At the BEEF-vdW on rescaled rev-vdW-DF2 geometries level, Ti in place of one Al atom in the top plane of the Al-terminated NiAl(100) surface (remark: the same calculation in rev-vdW-DF2 missed its lab check on pure metals) shows a segregation energy relative to the equivalent site 5.7 Å below the surface (negative if this site is favored) of -0.23 eV. At the harmonic transition-state theory on optB88-vdW//rev-vdW-DF2 level, the elementary step PH<sub>2</sub>* + * → PH* + H* on Pt(111) (remark: the same calculation in rev-vdW-DF2 missed its lab check on barriers) shows a log₁₀ of the forward rate constant k<sub>f</sub> (s⁻¹) at 200 °C of 10.6, a log₁₀ of the forward rate constant k<sub>f</sub> (s⁻¹) at 300 °C of 11.0, a log₁₀ of the forward rate constant k<sub>f</sub> (s⁻¹) at 400 °C of 11.3 and a log₁₀(k_−1/s⁻¹), reverse step, per site with θ = 1 for each reacting adsorbate, T = 300 °C of 5.4. At the B3LYP-D4/C-PCM level, the first transition state in the aqueous cleavage of the Si-N bond of Si(NH2)(OH)2-NHSiH3 (a cluster model of silicon nitride) by H3PO4 with H3O⁺ (3 further explicit waters, etchant at 1 mol/L, its parts already together, associative path; at this point: Si-O forms) shows a distance between the central Si and the leaving N of 1.694 Å, an imag. freq. (abs. value) of 93 cm^-1, a Si···O distance for the bond being formed of 2.410 Å and an entering group–reaction centre–leaving group angle of 81 degrees. According to LAK on r2SCAN geometries, Zn<sub>2</sub>SnO<sub>4</sub> (P<sub>4122</sub>) with 12.5% of the Zn sites occupied by W (3.1×10²¹ cm⁻³) (ordered neutral dopants, site CN = 6 (O neighbors), undoped-host lattice (r2SCAN), site sym. 2, w/o SOC) (remark: not checked against measurements) has a Fermi energy above the conduction band edge for jellium doping of the pure host to the same electron density of 1.916 eV. At the r2SCAN+rVV10 level, the band of the antisymmetric stretch of H bonded to B and Ru (mixed with the symmetric stretch of H bonded to B and Ru; the lower in wavenumber of 2 such; one mode per cell) at the reacting site after the step BH3 → BH2* + H* on adsorbate-free Ru(0001) (simulation cell of 1.0 nm²) (remark: such values missed their lab check in r2SCAN+rVV10; the product may have lower forms) shows a harm. freq. of 823 cm^-1 and a harmonic freq. (deuterated, H → D) of 620 cm^-1. At the rev-vdW-DF2 level, the reaction 2 Ni(iPr-amd)2(g) + 3/2 SiH3Cl(g) → Ni2Si(s) + 4 CH3CH(CH3)NC(CH3)NC(CH3)CH3(g) + 1/2 SiHCl3(g) + 4 H2(g) (iPr-amd: N,N'-diisopropylacetamidinate) (remark: this method missed its lab check, putting depositions too far uphill) shows an electronic reaction energy ΔE<sub>r</sub> of -0.32 eV, a free energy of reaction, ΔG<sub>r</sub>, at 200 °C and a partial pressure of 1 bar for each gas of -4.84 eV, a free energy of reaction, ΔG<sub>r</sub>, at 300 °C and a partial pressure of 1 bar for each gas of -5.63 eV and a free energy of reaction, ΔG<sub>r</sub>, at 400 °C and a partial pressure of 1 bar for each gas of -6.42 eV. According to r2SCAN+rVV10//rev-vdW-DF2, the elementary step CH<sub>3</sub>CH<sub>2</sub>CH* + * → CH<sub>3</sub>CH<sub>2</sub>C* + H* on Rh(100) (remark: not checked against measurements) has a ΔE<sub>rxn</sub> (species adsorbed separately) of -0.84 eV. At the GGA-PBEsol level, the band of the bend of CH bonded to two O (the lower in wavenumber of 2 such; one mode per cell) at the reacting site after the step O-Ru(C5H5)* + HCOOH → O-Ru(O2CH)* + CpH (earlier: RuCp2 binds at O-H and loses Cp as CpH) on (101) surface of α-cristobalite SiO<sub>2</sub> with 4.9 Q³ silanols/nm² (simulation cell of 1.6 nm²) (remark: not checked against measurements; the product may have lower forms) shows an IR intensity per cell with the field normal to the surface of 11 km/mol.